DFT results

When the Ce-Rh-In compound CeRh₄In₃ [P4/mmm, No. 123] is calculated with PBE, the bulk modulus B0 is 136 GPa.

When CaZrTeO₆ [P312, No. 149] (compare: mixture) is calculated with RPBE, the RPBE equilibrium volume is 14.69 Å³/atom and the RPBE formation energy is -2.133 eV atom⁻¹.

When the barium gadolinium oxide Ba₃Gd₄O₉ [R3, No. 146] is calculated with PBE, the computed energy band gap is 2.9 eV.

We ran r2SCAN+U on the manganese fluoride MnF₃ [C2/c, No. 15] and found that its volume increase of the Li-filled structure relative to the unfilled host is 7.8 %, its average Li insertion potential vs. Li metal is 4.08 V, its mean binding energy of lithium atoms occupying interstitial voids is 4.08 eV atom⁻¹, its lithium atoms accommodated per host formula unit is 0.5 and its decomposition energy after filling with lithium (negative if stable) is 29 meV/atom.

When ordered SrHf₀.₅Ti₀.₅O₃ [P2₁/c, No. 14] is calculated with r²SCAN, the net spin moment is 0.0 μ_B/atom.

When the iron scandium iridium oxide FeScIrO₆ [P4₂nm, No. 102] is calculated with r2SCAN+U, the maximum local moment m_max is 3.90 Bohr magnetons, the magnetic polarization J is 0.23 T, the abs((N_↑ − N_↓)/(N_↑ + N_↓)) at EF is 8 % and the energetic preference for ferromagnetism over the lowest-lying alternative ordering is 37 meV per magnetic atom.

We ran r²SCAN on the Lu-Th-Au compound LuThAu [Pnma, No. 62] and found that its ρ_calc is 12.64 g/cc, its signed distance to the hull of all other phases (positive above) is 84 meV/atom, its cohesive energy (E_coh) is 5.10 eV atom⁻¹ and its D(EF) is 1.02 per eV per atom.

When the Gd-Mg-Zn compound Gd₆Mg₂Zn [Immm, No. 71] is calculated with PBE, the net spin moment is 0.0 μ_B/atom.

We ran r2SCAN+rVV10 on the magnesium gallium bismuth telluride MgGaBiTe [Pmm2, No. 25] and found that its formation energy from the elements is -0.5 eV atom⁻¹.

When Lu₄O₅S [C2/m, No. 12] is calculated with r²SCAN, the ρ_calc is 9.55 g/cc and the cohesive energy (E_coh) is 7.04 eV atom⁻¹.

When pyrochlore Lu2Ti2O7 [Fd-3m] is calculated with r²SCAN, the net spin moment is 0.0 μ_B/atom.

When NiMnAl2O6 [R3] is calculated with r2SCAN+U, the shear elastic modulus is 135.9 GPa and the elastic modulus is 342 GPa.

We ran PBE on the sodium gallium telluride NaGaTe₂ [I4/mcm, No. 140] and found that its net spin moment is 0.0 μ_B/atom.

When the magnesium platinum silicide Mg₂PtSi [P6₃/mmc, No. 194] is calculated with r²SCAN, the formation energy from the elements is -0.7 eV atom⁻¹.

When the strontium beryllium phosphide Sr₂BeP₂ [P2₁/c, No. 14] is calculated with r2SCAN+rVV10, the net spin moment is 0.0 μ_B/atom.

When La4Fe3O12 [P-1] is calculated with r2SCAN+U, the ρ_calc is 6.37 g/cc and the signed distance to the hull of all other phases (positive above) is 50 meV/atom.

We ran r²SCAN on the Mo-Sn compound MoSn₂ [I4/mcm, No. 140] and found that its net spin moment is 0.0 μ_B/atom.

We ran r²SCAN on CsGeI₃ [R3m, No. 160] and found that its net spin moment is 0.0 μ_B/atom.

When Mn2VO4 [I41/amd] is calculated with r2SCAN+U, the computed lowest direct bandgap is 0.58 eV.

When Sr5Ca3Si4 [Pm] is calculated with r²SCAN, the net spin moment is 0.0 μ_B/atom.

We ran r²SCAN on EuZn2Al2 [I4/mmm] and found that its mean atomic volume is 19 Å³/atom.

When the copper zirconium fluoride CuZrF₆ [I4/m, No. 87] is calculated with r²SCAN, the ρ_calc is 3.53 g/cc, the signed distance to the hull of all other phases (positive above) is 48 meV/atom and the cohesive energy (E_coh) is 5.02 eV atom⁻¹.

When U₃P₂Se [C2/m, No. 12] is calculated with r²SCAN, the mean atomic volume is 24 Å³/atom.

We ran PBE on the La-Pt-Al compound LaPt₂Al₃ [P6/mmm, No. 191] and found that its formation energy from the elements is -1.0 eV atom⁻¹.

We ran r2SCAN+U on the rubidium iron oxide Rb₃Fe₅O₉ [P3̄m1, No. 164] and found that its net spin moment is 0.0 μ_B/atom.

We ran r²SCAN on the Ta-V-Co compound TaVCo₂ [Fm3̄m, No. 225] and found that its mean atomic volume is 13 Å³/atom.

When Ag₅O(SO₄)₂ [Imm2, No. 44] is calculated with r²SCAN (remark: the magnetic order is undecided), the maximum local moment m_max is 0.43 Bohr magnetons, the magnetic polarization J is 0.00 T and the energetic preference for ferromagnetism over the lowest-lying alternative ordering is -0.8 meV per magnetic atom.

When TaTeBr3 [P2/c] is calculated with r2SCAN+D4, the net spin moment is 0.0 μ_B/atom.

When the silver copper chloride AgCuCl₂ [P3m1, No. 156] is calculated with r2SCAN+rVV10, the ρ_calc is 4.97 g/cc, the signed distance to the hull of all other phases (positive above) is 67 meV/atom and the cohesive energy (E_coh) is 3.07 eV atom⁻¹.

When the Au-Cd compound AuCd [P6/mmm, No. 191] is calculated with r²SCAN, the net spin moment is 0.0 μ_B/atom.

When RbFe₂O₂(PO₄) [I4̄2d, No. 122] is calculated with r²SCAN, the ρ_calc is 2.96 g/cc, the signed distance to the hull of all other phases (positive above) is 76 meV/atom and the cohesive energy (E_coh) is 5.05 eV atom⁻¹.

We ran r²SCAN on LiLaMnTe3 [P6322] and found that its net spin moment is 0.0 μ_B/atom.